{"compound": "zirconium disulphide", "space_group": "Pca21", "method": "r²SCAN", "remark": "doubtful: the k-points may have missed a band edge, or a crossing of bands", "effective mass of electrons [m_0]": 1.03}
{"compound": "Al4SbAs3", "space_group": "P-43m", "system": "uniaxial strain ε = -1.5% along [001]", "method": "PBEsol+D3(BJ)", "effective mass of electrons [m_0]": 0.17}
{"compound": "ZnCdAs4", "space_group": "F222", "method": "vdW-DF-cx", "effective mass of electrons [m_0]": 0.07}
{"compound": "PbCdS2", "space_group": "P3m1", "system": "at 3 GPa", "method": "r²SCAN", "effective mass of electrons [m_0]": 0.40}
{"compound": "ZrHfSr2O6", "space_group": "Fm-3m", "system": "at 3 GPa", "method": "r²SCAN", "effective mass of electrons [m_0]": 0.50}
{"compound": "SnGeSi10", "space_group": "Cm", "system": "-1% biaxial strain in the (100) plane", "method": "r²SCAN", "effective mass of electrons [m_0]": 0.27}
{"compound": "SrCdBiF", "space_group": "P4/nmm", "system": "on the lattice of SrCdSbF", "method": "DFT-LDA", "effective mass of electrons [m_0]": 0.10}
{"compound": "SnSi3O8", "space_group": "C2", "method": "RPBE", "effective mass of electrons [m_0]": 0.79}
{"compound": "Ti2HfBa3O9", "space_group": "Pmm2", "system": "+1.6% (001) biaxial strain, out-of-plane dimension fixed", "method": "GGA-PBE", "effective mass of electrons [m_0]": 0.86}
{"compound": "spinel Y2CdS4", "space_group": "Fd-3m", "system": "+1% biaxial strain in the (001) plane", "method": "DFT-LDA", "remark": "doubtful: the differences between the cells may be largely numerical noise or rounding", "effective mass of electrons [m_0]": 0.21}
{"compound": "NiPtZr2Ge2", "space_group": "P-4m2", "system": "in the unit cell of Ti2PtNiGe2", "method": "GGA-PBE", "effective mass of electrons [m_0]": 0.74}
{"compound": "Zn3Mg4O7", "space_group": "R-3m", "system": "+2.4% (0001) biaxial strain, out-of-plane dimension fixed", "method": "GGA-PBE", "effective mass of electrons [m_0]": 0.30}
{"compound": "Ba2ScTaO6", "space_group": "P4/mmm", "method": "GGA-PBE", "remark": "doubtful", "effective mass of electrons [m_0]": 0.45}
{"compound": "Mg5Se2Te3", "space_group": "C2/m", "method": "r²SCAN", "remark": "doubtful", "effective mass of electrons [m_0]": 0.26}
{"compound": "alpha-trisilicon tetranitride", "space_group": "P31c", "system": "biaxially strained by +0.5% in the (0001) plane", "method": "GFN1-xTB (tight binding)", "effective mass of electrons [m_0]": 0.87, "measured": "Si3N4 (amorphous): electron mass = 0.5 m_e (film, approximate value)"}
{"compound": "SnHfSr2O6", "space_group": "P4/mmm", "system": "at 5 GPa", "method": "r²SCAN", "effective mass of electrons [m_0]": 0.34}
{"compound": "Al2GaP2As", "space_group": "Imm2", "method": "GGA-PBE", "remark": "doubtful", "effective mass of electrons [m_0]": 0.35}
{"compound": "Al2In2P3As", "space_group": "R3m", "system": "biaxially strained by -1.2% in the (0001) plane", "method": "RPBE", "effective mass of electrons [m_0]": 0.28}
{"compound": "BiInF4", "space_group": "Cmmm", "method": "GGA-PBEsol", "effective mass of electrons [m_0]": 0.67}
{"compound": "indium(II) sulfide", "space_group": "P63/mmc", "system": "in the unit cell of InSe", "method": "DFT-LDA", "effective mass of electrons [m_0]": 0.09, "measured": "unstrained InS (orthorhombic, Pnnm): electron mass = 0.4 m_e"}
{"compound": "Sc5B2N7", "space_group": "R3m", "method": "r²SCAN", "effective mass of electrons [m_0]": 0.30}
{"compound": "Ti3SrBa2O9", "space_group": "P-3m1", "method": "LDA+U", "effective mass of electrons [m_0]": 0.62}
{"compound": "Ga9In2YN12", "space_group": "P1", "system": "biaxially strained by +1.5% in the (010) plane", "method": "GGA-PBE", "effective mass of electrons [m_0]": 0.12}
{"compound": "TiZr2Sr3O9", "space_group": "Cmmm", "system": "strained +0.75% in shear between [010] and [100]", "method": "AM05", "remark": "doubtful: the cell may not be fully relaxed", "effective mass of electrons [m_0]": 0.61}
{"compound": "GeSi7C8", "space_group": "P3m1", "method": "GGA-PBEsol", "effective mass of electrons [m_0]": 0.34}
{"compound": "ScInZn3O6", "space_group": "R3m", "method": "r²SCAN", "effective mass of electrons [m_0]": 0.26}
{"compound": "MgHgZn2Te4", "space_group": "P-4m2", "system": "-1.5% uniaxial strain along [100]", "method": "GGA-PBEsol", "effective mass of electrons [m_0]": 0.06}
{"compound": "zirconium orthogermanate", "space_group": "Pmn21", "system": "biaxially strained by +1.5% in the (100) plane", "method": "r²SCAN", "effective mass of electrons [m_0]": 0.40}
{"compound": "SnAg2MgS4", "space_group": "I-4", "method": "GGA-PBEsol", "effective mass of electrons [m_0]": 0.14}
{"compound": "HfGe2SiO8", "space_group": "Cmmm", "system": "uniaxial strain ε = +2.4% along [010]", "method": "GGA-PBE", "effective mass of electrons [m_0]": 0.33}
{"compound": "InLaSrO4", "space_group": "I4mm", "method": "GGA-PBEsol", "effective mass of electrons [m_0]": 0.70}
{"compound": "In2SeS", "system": "two-dimensional (2D) nanosheet, biaxial in-plane strain ε = +0.5%", "method": "GGA-PBE", "effective mass of electrons [m_0]": 0.21}